Formula	Symmetry	Functional	Result
tetragonal MoMn₂PtN (molybdenum manganese platinum nitride)	P4/mmm, #123	DFT (r2SCAN)	average Mo Bader charge 1.09 e; average Mn Bader charge 0.99 e; average Pt Bader charge -1.42 e; average N Bader charge -1.64 e
tetragonal ordered CaPd₂Sb₀.₅As₁.₅	P-4m2, #115	DFT (r2SCAN)	average Ca Bader charge 1.46 e; average Pd Bader charge -0.49 e; average Sb Bader charge 0.19 e; average As Bader charge -0.39 e
triclinic Gd₃AgO₆ (gadolinium silver oxide)	P-1, #2	DFT (r2SCAN)	average Ag Bader charge 1.13 e; average Gd Bader charge 2.15 e; average O Bader charge -1.26 e
tetragonal Sr-Rh-Zn compound SrRh₂Zn₂	I4/mmm, #139	DFT (r2SCAN)	average Sr Bader charge 1.39 e; average Rh Bader charge -0.87 e; average Zn Bader charge 0.18 e
cubic Mn₂₃B₆ (manganese boride)	Fm-3m, #225	DFT (r2SCAN)	average Mn Bader charge 0.30 e; average B Bader charge -1.16 e
orthorhombic Nd-Zn compound NdZn₃	Pnma, #62	DFT (r2SCAN)	average Nd Bader charge 1.39 e; average Zn Bader charge -0.46 e
Ba11Ir4O24	I41/a	DFT (r2SCAN)	average Ba Bader charge 1.60 e; average Ir Bader charge 2.32 e; average O Bader charge -1.12 e
tetragonal ScPt₇Ge₂ (scandium platinum germanide)	I4/mmm, #139	DFT (r2SCAN)	average Sc Bader charge 1.74 e; average Pt Bader charge -0.49 e; average Ge Bader charge 0.84 e
YIr2Al2	P4/nmm	DFT (r2SCAN)	average Y Bader charge 1.86 e; average Ir Bader charge -2.88 e; average Al Bader charge 1.96 e
triclinic C₂₄H₂₂O₄	P-1, #2	r2SCAN+rVV10	average C Bader charge 0.14 e; average H Bader charge 0.06 e; average O Bader charge -1.18 e
hexagonal Ca-Mn-Ga compound Ca₂MnGa₃	P6₃/mmc, #194	DFT (r2SCAN)	average Ca Bader charge 1.30 e; average Mn Bader charge 0.04 e; average Ga Bader charge -0.88 e
orthorhombic Sc-Mn-Pt compound Sc₅MnPt₆	Immm, #71	DFT (r2SCAN)	average Sc Bader charge 1.69 e; average Mn Bader charge 0.91 e; average Pt Bader charge -1.56 e